InNbTa2 (space group P4/mmm); r²SCAN; unscreened Drude plasma energy: 3.82 eV; smallest principal Drude plasma energy ħω_p: 3.08 eV; lowest plasmon frequency: 19.23 eV; solar absorptance of an opaque sample: 43 %; visible transmittance T_vis at a film thickness of 10 nm: 19 %; spectral width of the indefinite-permittivity range: 0.00 eV